First-principles data

* methylated amorphous SiO2 with 2.8 Si-CH3/nm² and 1.4 OH/nm² (model of SiOCH), reaction BuCCH → C6H9* + H* (by C-H scission, opening one of the surface's Si-O bonds; BuCCH = 1-hexyne), supercell area 1.45 nm², p_gas = 10 Pa: transition-state theory on ωB97M-V//r2SCAN+rVV10 (remark: r2SCAN+rVV10 missed its lab check on sticking probabilities; one patch of a glass that a learned potential made; the product can fall back, so it assumes a further step that takes 1 s; the slab may have a lower form; with estimated vibrations) log10 of net reaction events per site per second at 150 °C, disregarding competing reactions -22.6, log10 of net reaction events per site per second at 250 °C, disregarding competing reactions -18.5, log10 of net reaction events per site per second at 350 °C, disregarding competing reactions -15.7, log10 of net reaction events per site per second at 450 °C, disregarding competing reactions -13.8
* pristine Ru(0001), reaction [C2H2N3]H* + HfCp(NMe2)3 → [C2H2N3]Hf(C5H5)(NMe2)2* + HNMe2 (HfCp(NMe2)3 = (cyclopentadienyl)tris(dimethylamido)hafnium) at a full inhibitor layer of 1,2,4-triazole (bound by triazole → C2H3N3*; 3.8 per nm²), supercell area 1.57 nm², p_gas = 10 Pa: transition-state theory on r2SCAN+rVV10 (remark: not checked against measurements; with estimated vibrations) log10 of net reaction events per site per second at 150 °C, disregarding competing reactions -14.9, log10 of net reaction events per site per second at 250 °C, disregarding competing reactions -13.4, log10 of net reaction events per site per second at 350 °C, disregarding competing reactions -12.3